Simulation summary

Task: estimate the transition-state theory on HSE06-D3(BJ)//r2SCAN+rVV10 result for the reaction Ru(dmbd)(CO)3 → Ru(dmbd)(CO)2* + CO (Ru(dmbd)(CO)3 = tricarbonyl(2,3-dimethylbutadiene)ruthenium) on amorphous InGaZnO4 with 6.9 OH per nm² (1.16 nm² cell, gas at 10 Pa) (remark: r2SCAN+rVV10 missed its lab check on sticking probabilities; one patch of a glass that a learned potential made; the slab has a lower form).
Answer: log10 of the net rate per site in s⁻¹ at 150 °C, ignoring competing reactions -10.5, log10 of the net rate per site in s⁻¹ at 250 °C, ignoring competing reactions -8.8, log10 of the net rate per site in s⁻¹ at 350 °C, ignoring competing reactions -7.6 and log10 of the net rate per site in s⁻¹ at 450 °C, ignoring competing reactions -6.7

Task: estimate the transition-state theory on rev-vdW-DF2//r2SCAN+rVV10 result for the reaction Ru(dmbd)(CO)2* + H2 → Ru(dmbd)(CO)2(H2) (which leaves the surface) on amorphous HfO2 with 6.7 OH per nm², carrying the product of Ru(dmbd)(CO)3 → Ru(dmbd)(CO)2* + CO (1.19 nm² cell, gas at 10 Pa) (remark: not checked against measurements; one patch of a glass that a learned potential made; the precursor's own reaction is doubtful).
Answer: log10 of the net rate per site in s⁻¹ at 150 °C, ignoring competing reactions -3.1, log10 of the net rate per site in s⁻¹ at 250 °C, ignoring competing reactions -1.7, log10 of the net rate per site in s⁻¹ at 350 °C, ignoring competing reactions -0.7 and log10 of the net rate per site in s⁻¹ at 450 °C, ignoring competing reactions 0.0

Q: What does transition-state theory on r2SCAN+rVV10 give for the reaction O-[C3H9Si]* + NiCp2 → O-Ni(C5H5)* + [C3H9Si]C5H5 (NiCp2 = bis(cyclopentadienyl)nickel) at a full inhibitor layer of (dimethylamino)trimethylsilane (bound by SiMe3(NMe2) + H* → SiC3H9* + C2H7N; 2.8 per nm²) on a-SiO₂ with a surface OH coverage of 4.1 per nm² (1.45 nm² supercell, gas pressure 10 Pa) (remark: not checked against measurements; its electronic state is in doubt; one patch of a glass that a learned potential made; the slab has a lower form; with estimated vibrations)?
A: The log10 of the net rate per site in s⁻¹ at 150 °C, ignoring competing reactions is -32.6, the log10 of the net rate per site in s⁻¹ at 250 °C, ignoring competing reactions is -26.3 and the log10 of the net rate per site in s⁻¹ at 350 °C, ignoring competing reactions is -22.1.

Q: What does transition-state theory on rev-vdW-DF2//r2SCAN+rVV10 give for the reaction Al(iBu)3 → C12H26Al* + H* (by C-H scission; Al(iBu)3 = triisobutylaluminium) at a full inhibitor layer of aniline (bound by aniline → C6H6N* + ½ H2; 2.6 per nm²) on bare Mo(110) (1.54 nm² cell, gas at 10 Pa) (remark: not checked against measurements; from a constrained structure, not a true saddle; the final products' energy is unknown; with estimated vibrations)?
A: The log10 of the net rate per site in s⁻¹ at 150 °C, ignoring competing reactions is -28.0, the log10 of the net rate per site in s⁻¹ at 250 °C, ignoring competing reactions is -23.3 and the log10 of the net rate per site in s⁻¹ at 350 °C, ignoring competing reactions is -20.2.

Task: estimate the transition-state theory on rev-vdW-DF2//r2SCAN+rVV10 result for the reaction RuO4 → RuO4* (between the inhibitors) at a full inhibitor layer of butyltrihydroxysilane (bound by Si(nBu)(OH)3 → SiC4H11O3* + ½ H2; 5.4 per nm²), less one molecule per cell, on clean Cu(111) (1.48 nm² supercell, gas pressure 10 Pa) (remark: not checked against measurements; from a constrained structure, not a true saddle; the inhibitors move aside, over an unknown barrier; the reference layer relaxed to a lower form; the top may be a constrained point on the way into the layer; with estimated vibrations).
Answer: log10 of the net rate per site in s⁻¹ at 150 °C, ignoring competing reactions -1.2, log10 of the net rate per site in s⁻¹ at 250 °C, ignoring competing reactions -2.6 and log10 of the net rate per site in s⁻¹ at 350 °C, ignoring competing reactions -4.1

Q: What does transition-state theory on rev-vdW-DF2//r2SCAN+rVV10 give for the reaction [C2H3O2]* + WF6 → F* + [C2H3O2]WF5* at a full inhibitor layer of acetic acid (bound by AcOH → C2H3O2* + ½ H2; 7.4 per nm²) on bare W(110) (1.48 nm² cell, gas at 10 Pa) (remark: not checked against measurements; a higher saddle may lie on the way; its electronic state is in doubt; the adsorbed precursor is ionized, so this holds only at about one per cell; the product can fall back, so it assumes a further step that takes 1 s; with estimated vibrations)?
A: The log10 of the net rate per site in s⁻¹ at 250 °C, ignoring competing reactions is -26.6, the log10 of the net rate per site in s⁻¹ at 400 °C, ignoring competing reactions is -20.8 and the log10 of the net rate per site in s⁻¹ at 550 °C, ignoring competing reactions is -17.2.

Q: What does transition-state theory on optB88-vdW//r2SCAN+rVV10 give for the reaction O-H* + Hf(OiPr)4 → O-Hf(OiPr)3* + iPrOH (Hf(OiPr)4 = tetraisopropoxohafnium) on TiN(111) terminated by a full O overlayer where the next N plane would sit, with one H per three O (1.62 nm² supercell, gas pressure 10 Pa) (remark: r2SCAN+rVV10 missed its lab check on sticking probabilities; a lower path may exist)?
A: The log10 of the net rate per site in s⁻¹ at 150 °C, ignoring competing reactions is 1.9, the log10 of the net rate per site in s⁻¹ at 250 °C, ignoring competing reactions is 4.0, the log10 of the net rate per site in s⁻¹ at 350 °C, ignoring competing reactions is 4.0 and the log10 of the net rate per site in s⁻¹ at 450 °C, ignoring competing reactions is 4.0.

Q: What does transition-state theory on r2SCAN+rVV10 give for the reaction MoCl5 → MoCl4* + Cl* at a full inhibitor layer of acetic acid (bound by AcOH + OH* → C2H3O2* + H2O; 4.1 per nm²) on amorphous MoO3 with 4.1 OH per nm² (a model of molybdenum's native oxide) (1.46 nm² cell, gas at 10 Pa) (remark: not checked against measurements; a product has no bond to the surface, and might desorb; a structure isn't fully relaxed; from a constrained structure, not a true saddle; may be too low, as electrons probably enter the slab's coarsely sampled conduction band; one patch of a glass that a learned potential made; the product can fall back, so it assumes a further step that takes 1 s; the reference layer relaxed to a lower form; the top may be a constrained point on the way into the layer; with estimated vibrations)?
A: The log10 of the net rate per site in s⁻¹ at 250 °C, ignoring competing reactions is -0.1, the log10 of the net rate per site in s⁻¹ at 400 °C, ignoring competing reactions is -3.1 and the log10 of the net rate per site in s⁻¹ at 550 °C, ignoring competing reactions is -5.0.

Q: What does transition-state theory on r2SCAN+rVV10 give for the reaction MoO2Cl2 → MoO2Cl* + Cl* at a full inhibitor layer of aniline (bound by aniline → C6H6N* + ½ H2; 3.9 per nm²), less one molecule per cell, on bare TaN(100), cubic phase, distorted (1.54 nm² supercell, gas pressure 10 Pa) (remark: not checked against measurements; from a constrained structure, not a true saddle; its electronic state is in doubt; the ideal slab's distortion is peculiar to this cell; with estimated vibrations)?
A: The log10 of the net rate per site in s⁻¹ at 250 °C, ignoring competing reactions is 4.1, the log10 of the net rate per site in s⁻¹ at 400 °C, ignoring competing reactions is 4.1 and the log10 of the net rate per site in s⁻¹ at 550 °C, ignoring competing reactions is 4.0.

Task: estimate the transition-state theory on rev-vdW-DF2//r2SCAN+rVV10 result for the reaction Hf(NMe2)4 → C8H23HfN4* + H* (by C-H scission; Hf(NMe2)4 = tetrakis(dimethylamido)hafnium) at a full inhibitor layer of CF3C2H4SH (bound by CF3C2H4SH → C3H4SF3* + ½ H2; 5.7 per nm²), less one molecule per cell, on bare Ru(0001) (1.57 nm² cell, gas at 10 Pa) (remark: not checked against measurements; a product has no bond to the surface, and might desorb; an unconfirmed saddle; assumes that the H is carried off; the reference layer relaxed to a lower form; with estimated vibrations).
Answer: log10 of the net rate per site in s⁻¹ at 150 °C, ignoring competing reactions -23.9, log10 of the net rate per site in s⁻¹ at 250 °C, ignoring competing reactions -20.6 and log10 of the net rate per site in s⁻¹ at 350 °C, ignoring competing reactions -18.3

Task: estimate the transition-state theory on rev-vdW-DF2//r2SCAN+rVV10 result for the reaction SiCl4 → SiCl3* + Cl* (opening one of the surface's Si-Ge bonds) on Cl-covered Si₀.₅Ge₀.₅(100)-(2×1) in which both atoms of every dimer carry one Cl each (1.22 nm² supercell, gas pressure 10 Pa) (remark: this method missed its lab check on sticking probabilities; one random arrangement of the alloy; the product can fall back, so it assumes a further step that takes 1 s).
Answer: log10 of the net rate per site in s⁻¹ at 150 °C, ignoring competing reactions -30.9, log10 of the net rate per site in s⁻¹ at 250 °C, ignoring competing reactions -26.0, log10 of the net rate per site in s⁻¹ at 350 °C, ignoring competing reactions -23.8 and log10 of the net rate per site in s⁻¹ at 450 °C, ignoring competing reactions -22.3

Q: What does transition-state theory on HSE06-D3(BJ)//r2SCAN+rVV10 give for the reaction O-[C3H9Si]* + MoO2(acac)2 → O-MoO(acac)2(O[C3H9Si])* (MoO2(acac)2 = bis(acetylacetonato)dioxomolybdenum) at a full inhibitor layer of (dimethylamino)trimethylsilane (bound by SiMe3(NMe2) + H* → SiC3H9* + C2H7N; 2.7 per nm²), less one molecule per cell, on a-Al₂O₃ with a surface OH coverage of 7.2 per nm² (1.11 nm² supercell, gas pressure 10 Pa) (remark: not checked against measurements; an unconfirmed saddle; crowded by its periodic images; one patch of a glass that a learned potential made; the slab has a lower form; with estimated vibrations)?
A: The log10 of the net rate per site in s⁻¹ at 150 °C, ignoring competing reactions is -21.7, the log10 of the net rate per site in s⁻¹ at 250 °C, ignoring competing reactions is -16.4 and the log10 of the net rate per site in s⁻¹ at 350 °C, ignoring competing reactions is -14.3.

Task: estimate the transition-state theory on ωB97M-V//r2SCAN+rVV10 result for the reaction Ru(CO)3(dmbd·H)* + H2 → RuH(CO)3(dmbd·H)* + H* (with that H on an atom that held the fragment) on amorphous WO3 with 4.1 OH per nm² (a model of tungsten's native oxide), carrying the product of O-H* + Ru(dmbd)(CO)3 → O-Ru(CO)3(dmbd·H)* (1.46 nm² supercell, gas pressure 10 Pa) (remark: not checked against measurements; a by-product's leaving isn't counted; a product has no bond to the surface, and might desorb; an unconfirmed saddle; one patch of a glass that a learned potential made; other bonds change too; the product can fall back, so it assumes a further step that takes 1 s; with estimated vibrations).
Answer: log10 of the net rate per site in s⁻¹ at 150 °C, ignoring competing reactions -10.9, log10 of the net rate per site in s⁻¹ at 250 °C, ignoring competing reactions -10.6, log10 of the net rate per site in s⁻¹ at 350 °C, ignoring competing reactions -10.6 and log10 of the net rate per site in s⁻¹ at 450 °C, ignoring competing reactions -10.5

Q: What does transition-state theory on rev-vdW-DF2//r2SCAN+rVV10 give for the reaction [C4H9S]* + Zr(NMe2)4 → NMe2* + [C4H9S]Zr(NMe2)3 (Zr(NMe2)4 = tetrakis(dimethylamido)zirconium) at a full inhibitor layer of butanethiol (bound by BuSH + OH* → C4H9S* + H2O; 3.0 per nm²), less one molecule per cell, on hydroxylated ZrO₂(-111) in the monoclinic phase, with 4.5 bridging OH/nm² (1.33 nm² supercell, gas pressure 10 Pa) (remark: not checked against measurements; no saddle was found; the adsorbed product is only the whole precursor, with a bridging ligand; the products lie above the transition state; with estimated vibrations)?
A: The log10 of the net rate per site in s⁻¹ at 150 °C, ignoring competing reactions is -2.2, the log10 of the net rate per site in s⁻¹ at 250 °C, ignoring competing reactions is -1.1 and the log10 of the net rate per site in s⁻¹ at 350 °C, ignoring competing reactions is -0.4.

Q: What does transition-state theory on optB88-vdW//r2SCAN+rVV10 give for the reaction MoO2Cl2 → MoO2Cl2* (between the inhibitors) at a full inhibitor layer of butanal (bound by butanal → C4H7O* + ½ H2; 6.1 per nm²), less one molecule per cell, on bare Co(0001) (1.47 nm² cell, gas at 10 Pa) (remark: not checked against measurements; from a constrained structure, not a true saddle; the inhibitors move aside, over an unknown barrier; the product can fall back, so it assumes a further step that takes 1 s; the reference layer relaxed to a lower form; the top may be a constrained point on the way into the layer; with estimated vibrations)?
A: The log10 of the net rate per site in s⁻¹ at 250 °C, ignoring competing reactions is -3.3, the log10 of the net rate per site in s⁻¹ at 400 °C, ignoring competing reactions is -3.5 and the log10 of the net rate per site in s⁻¹ at 550 °C, ignoring competing reactions is -5.2.

Q: What does transition-state theory on HSE06-D3(BJ)//r2SCAN+rVV10 give for the reaction O-[C3H9Si]* + MoCl5 → O-MoCl4* + [C3H9Si]Cl at a full inhibitor layer of (dimethylamino)trimethylsilane (bound by SiMe3(NMe2) + H* → SiC3H9* + C2H7N; 2.3 per nm²) on hydroxylated rutile SnO2(110), with 4.7 terminal OH and 4.7 bridging OH per nm² (1.29 nm² cell, gas at 10 Pa) (remark: not checked against measurements; from a constrained structure, not a true saddle; sensitive to the slab's thickness; the final products' energy is unknown; with estimated vibrations)?
A: The log10 of the net rate per site in s⁻¹ at 250 °C, ignoring competing reactions is -23.6, the log10 of the net rate per site in s⁻¹ at 400 °C, ignoring competing reactions is -18.5 and the log10 of the net rate per site in s⁻¹ at 550 °C, ignoring competing reactions is -15.1.

Task: estimate the transition-state theory on optB88-vdW//r2SCAN+rVV10 result for the reaction Ru(cymene)(chd) → C16H21Ru* + H* (by C-H scission, and then H2O leaves to the gas, taking the surface's OH with it; Ru(cymene)(chd) = (1,3-cyclohexadiene)(p-cymene)ruthenium) on Cu₂O(100) with a bridging OH density of 5.6 nm⁻², as a model of the native oxide on Cu (1.43 nm² supercell, gas pressure 10 Pa) (remark: r2SCAN+rVV10 missed its lab check on sticking probabilities; a lower path may exist; an upper limit; crowded by its periodic images).
Answer: log10 of the net rate per site in s⁻¹ at 150 °C, ignoring competing reactions -5.0, log10 of the net rate per site in s⁻¹ at 250 °C, ignoring competing reactions -3.8, log10 of the net rate per site in s⁻¹ at 350 °C, ignoring competing reactions -3.5 and log10 of the net rate per site in s⁻¹ at 450 °C, ignoring competing reactions -3.2

Task: estimate the transition-state theory on HSE06-D3(BJ)//r2SCAN+rVV10 result for the reaction Ru(EtCp)2 → Ru(EtCp)* + EtCp* (Ru(EtCp)2 = bis(ethylcyclopentadienyl)ruthenium) at a full inhibitor layer of butanethiol (bound by BuSH + OH* → C4H9S* + H2O; 5.5 per nm²) on hydroxylated wurtzite ZnO(0001), with 5.6 bridging OH per nm² (1.44 nm² cell, gas at 10 Pa) (remark: not checked against measurements; from a constrained structure, not a true saddle; the final products' energy is unknown; the polar slab has an unscreened field; with estimated vibrations).
Answer: log10 of the net rate per site in s⁻¹ at 150 °C, ignoring competing reactions -116.9, log10 of the net rate per site in s⁻¹ at 250 °C, ignoring competing reactions -94.8 and log10 of the net rate per site in s⁻¹ at 350 °C, ignoring competing reactions -79.7

Task: estimate the transition-state theory on optB88-vdW//r2SCAN+rVV10 result for the reaction O-[C6H11]* + Ru(EtCp)2 → O-Ru(EtCp)* + [C6H11]EtCp* (Ru(EtCp)2 = bis(ethylcyclopentadienyl)ruthenium) at a full inhibitor layer of 3-hexyne (bound by hexyne + H* → C6H11*; 2.8 per nm²), less one molecule per cell, on wurtzite-type CoO(0001) surface with a bridging OH coverage of 5.7 nm⁻² (model of the native oxide of Co) (1.40 nm² supercell, gas pressure 10 Pa) (remark: not checked against measurements; a higher saddle may lie on the way; an unconfirmed saddle; the product can fall back, so it assumes a further step that takes 1 s; this method nearly closes the oxide's gap; with estimated vibrations).
Answer: log10 of the net rate per site in s⁻¹ at 150 °C, ignoring competing reactions -26.1, log10 of the net rate per site in s⁻¹ at 250 °C, ignoring competing reactions -21.9 and log10 of the net rate per site in s⁻¹ at 350 °C, ignoring competing reactions -20.6

Q: What does transition-state theory on HSE06-D3(BJ)//r2SCAN+rVV10 give for the reaction Mo(C6H6)(C6H6·H)* + H2 → Mo(C6H6·H)(H2)* + C6H6 (with the co-reactant's H-H bond parted) on β-Si3N4(0001) with 6.0 OH and 6.0 NH per nm², carrying the product of O-H* + Mo(C6H6)2 → O-Mo(C6H6)(C6H6·H)* (1.50 nm² cell, gas at 10 Pa) (remark: not checked against measurements; a lower path may exist; a structure isn't fully relaxed; its electronic state is in doubt; the saddle may be that of another motion; the slab has a lower form)?
A: The log10 of the net rate per site in s⁻¹ at 150 °C, ignoring competing reactions is -4.9, the log10 of the net rate per site in s⁻¹ at 250 °C, ignoring competing reactions is -3.1, the log10 of the net rate per site in s⁻¹ at 350 °C, ignoring competing reactions is -1.9 and the log10 of the net rate per site in s⁻¹ at 450 °C, ignoring competing reactions is -1.0.

Q: What does transition-state theory on rev-vdW-DF2//r2SCAN+rVV10 give for the reaction O-H* + Ru(dmbd)(CO)3 → O-Ru(CO)3(dmbd·H)* (Ru(dmbd)(CO)3 = tricarbonyl(2,3-dimethylbutadiene)ruthenium) on hydroxylated hexagonal La2O3(0001), with 10.0 OH per nm² (1.20 nm² cell, gas at 10 Pa) (remark: this method missed its lab check on sticking probabilities; a lower path may exist; other bonds change too; the product can fall back, so it assumes a further step that takes 1 s; the slab has a lower form; the surface has many forms, and lower ones may exist; with estimated vibrations)?
A: The log10 of the net rate per site in s⁻¹ at 150 °C, ignoring competing reactions is -24.5, the log10 of the net rate per site in s⁻¹ at 250 °C, ignoring competing reactions is -23.0, the log10 of the net rate per site in s⁻¹ at 350 °C, ignoring competing reactions is -22.0 and the log10 of the net rate per site in s⁻¹ at 450 °C, ignoring competing reactions is -21.2.